- Hf3B4 (space group Immm): r2SCAN+D3(BJ)-ATM volume 11.5 Å³/atom